First-principles data

Ag2MnOF4 [Cmcm] by PBE+U -> formation energy -1.7 eV/atom
ordered MoS1.5Se0.5 [Cm] by rev-vdW-DF2 (remark: doubtful: it includes the strain energy of another functional's geometry) -> formation energy -0.9 eV/atom
WMoCuAl5 [P4/mmm] by PBE -> formation energy -0.2 eV/atom
NbSeTe [P3m1] by LDA (remark: doubtful: it includes the strain energy of another functional's geometry) -> formation energy -0.7 eV/atom
In6P2AsSb3 [Pmm2] by PET-OMAD-S (machine-learned potential) -> formation energy -0.1 eV/atom
SrTi2SnO6 [Fm-3m] by SevenNet-l3i5 (machine-learned potential) -> formation energy -2.7 eV/atom
NbPF [Cmmm] by LDA (remark: doubtful: it includes the strain energy of another functional's geometry) -> formation energy -1.3 eV/atom
MoVSe4 [P-6m2] by WC (remark: doubtful: it includes the strain energy of another functional's geometry) -> formation energy -0.7 eV/atom
WMoS2Te2 [P3m1] by rVV10 -> formation energy -0.5 eV/atom
Ga3AsSb2 [P3m1] by PET-OMAD-S (machine-learned potential) -> formation energy -0.2 eV/atom
CoAg [P-6m2] by LAK (remark: doubtful: it includes the strain energy of another functional's geometry) -> formation energy 0.5 eV/atom
AsNbSe4 [Cmmm] by PBE -> formation energy -0.2 eV/atom